formula; symmetry; system; method; remark; result
Si-N acid hydrolysis in SiH2(NH2)-NHSiH3 (cluster model of H-rich nitride or polysilazane, etchant: H3O⁺, solvent: water); -; associative attack at 1 molar etchant, with 3 more water molecules included explicitly; r²SCAN-D4/SMD//B3LYP-D4; "this method missed its lab check; in ωB97M-V/SMD it lies below a neighboring minimum, so is no barrier from that side"; Gibbs energy of the second transition state relative to the separated reactants (H transfer, 25 °C) -18.6 kJ/mol
OH-terminated α-Al2O3(0001) with 15.3 bridging OH nm⁻²; -; "band of the Al-O stretch of OH bonded to two Al and Hf (mixed with the motion of the slab's own bonds; skeletal bend at Al bonded to six O; one mode per cell) at the reacting site before the step O-HfCl3* + H2O → O-HfCl2(OH)* + HCl (earlier: HfCl4 binds at O-H and loses Cl as HCl), in-plane cell area of 1.4 nm²"; r²SCAN+rVV10; "such values missed their lab check in r2SCAN+rVV10; less sure, as it couples to atoms that were held"; "harmonic wavenumber 631 cm-1; harmonic wavenumber with D in place of H 597 cm-1"
gas-phase dissociative electron attachment e⁻ + Mg(OH)(OEt) → Mg(OEt) + OH⁻; -; -; CCSD(T)//ωB97X-D3(BJ); not checked against measurements; thermochemical threshold energy at 0 K 2.93 eV
4H-carborundum; P63mc; silicon-site silver, at the h site of Si, total magnetic moment 2 μ_B for q = -1 and 1 μ_B for q = -2; HSE06 hybrid DFT; "the spin is unsure; from an extrapolated curve; such barriers missed their lab check, and real ones can be far lower"; classical capture barrier from the configuration-coordinate curves (electron capture at charge -1) 0.76 eV
ruthenium monoaluminide; Pm-3m; [001] step on the (110) surface, (210) vicinal model, 6.3 Å terrace width, non-reconstructed one-layer step, energetically preferred edge termination in PBEsol halfway between the chemical potential limits, 8-coordinate Al as its lowest-coordinated atom, aluminum surplus of 0.5 atoms per edge repeat referenced to crystal and terraces; RPBE on rescaled PBEsol geometries; "the same calculation in r2SCAN+rVV10 missed its lab check; the unreconstructed terrace may be unstable against steps"; "step formation energy per period (chemical potentials midway between the pure elements' limits) -219 meV; step formation energy per length (chemical potentials midway between the pure elements' limits) -72.6 meV/Å; step formation energy per period (Ru-rich, at pure Ru's chemical potential) 96 meV; step formation energy per period (Al-rich, at pure Al's chemical potential) -534 meV"
the gas-phase dissociative ionization e⁻ + SiH3(nBu) → SiH2(nBu) + H⁺ + 2 e⁻; -; -; CCSD(T)//ωB97X-D3(BJ); not checked against measurements; thermochemical threshold energy at 0 K 17.55 eV
gas-phase ion-pair dissociation e⁻ + RuCl2(CO)4 → RuCl(CO)4⁺ + Cl⁻ + e⁻; -; -; r²SCAN-D4//ωB97X-D3(BJ); not checked against measurements; thermochemical threshold energy at 0 K 7.24 eV
PH on the mixed aluminum/iridium-terminated IrAl (110) surface; -; -; rev-vdW-DF2; this method missed its lab check; formation energy (against PH3(g) and H2(g)) -1.46 eV
6-cation-layer free-standing (100) slab of α-PbO2-structured GeO2 (Pbcn); -; orientation given in the axes of a 4.3 × 5.3 × 4.8 Å cell, both faces clean; one-shot HSE06 on r²SCAN+rVV10 orbitals and geometries; "not checked against measurements; the k-mesh can miss a band edge"; electron affinity (from the bulk band edge, mean of both faces) 6.17 eV
amorphous InZnO_x (In/Zn = 1/3); -; "O atom (bonded to 1 In and 3 Zn; 4.00 Å from the defect) at interstitial H (charge -1; as a hydroxyl; nearest metals Zn at 2.3 Å, Zn at 2.4 Å, In at 2.7 Å, Zn at 2.7 Å and Zn at 2.8 Å)"; HSE06 on r²SCAN geometries; "such values missed their lab check; a learned potential made the glass; it may ionize in a larger cell; metals trap two of the electrons, and in HSE06 such forms are almost never as stable as charge +1"; quadrupole coupling C_Q of ¹⁷O 3.40 MHz
disilicon dinitride oxide; Cmc21; silicon-site iron, charge +1, spin 3/2, about C1 symmetry, nucleus: Fe with 1 O at 1.74 Å and 3 N at 1.79 to 1.80 Å, part of the defect and with the most spin; HSE06 hybrid DFT; "transition-metal guests' couplings missed their lab check; the ground state is unsure; the orbital term is left out, and may be large"; "principal ⁵⁷Fe hyperfine value (smallest in size) -10.7 MHz; principal ⁵⁷Fe hyperfine value (middle in size) -12.7 MHz; principal ⁵⁷Fe hyperfine value (largest in size) -17.3 MHz; core-polarization part of the isotropic ⁵⁷Fe hyperfine coupling -32.9 MHz"
HfO2/SiO2 on Si(001); -; "Si atom (bonded to 3 Si at 2.35 to 2.42 Å; 0.0 Å from the defect's centre; 0.4 Å into the Si from the Si/SiO2 interface at the channel's lower face) at a Si dangling bond (backed by three Si) (charge -1; 0.4 Å into the Si from the Si/SiO2 interface at the channel's lower face) in a stack"; HSE06 ΔSCF; "atoms' shifts narrowly missed their lab check; one small model of the interface; the frozen core made Si's shifts 12% too large in test molecules"; core-level Si 2p binding-energy shift (relative to the mean line inside the Si without the defect) -1.42 eV
methylated amorphous SiO2 (a model of SiOCH), with 2.8 Si-CH3 and 1.4 OH per nm²; -; "reaction tBuCOOH → C5H10O2(CH3)* (in which the surface's Si-C bond parts, with what it took from the surface in brackets; tBuCOOH = pivalic acid), 1.45 nm² cell"; r²SCAN+rVV10; "one patch of a glass that a learned potential made; the slab may have a lower form"; "O-Si distance at the transition state (a bond that the reaction forms) 1.78 Å; C-C distance at the transition state (a bond that the reaction forms) 1.98 Å; Si-C distance at the transition state (a bond that the reaction breaks) 2.12 Å; lower bound on the transition state's imaginary frequency 559 cm-1"
gas-phase ion-pair dissociation e⁻ + OsOCl3 → OsOCl2⁺ + Cl⁻ + e⁻; -; -; r²SCAN-D4//ωB97X-D3(BJ); not checked against measurements; thermochemical threshold energy at 0 K 8.13 eV
dissociative electron attachment to gas-phase CF3CH2CHF2 producing CF3CH2⁻ and CHF2; -; parent molecule: 1,1,1,3,3-pentafluoropropane; r²SCAN-D4//ωB97X-D3(BJ); not checked against measurements; thermochemical threshold energy at 0 K 2.37 eV
one Li adatom on freestanding monolayer h-BN with a ring vacancy of six atoms whose 6 edge atoms each bear one H; -; adsorption site, 72-atom periodic sheet; r²SCAN+rVV10; -; "highest filled level relative to the vacuum (on the atom's side) -2.80 eV; lowest empty level relative to the vacuum (on the atom's side) -1.86 eV"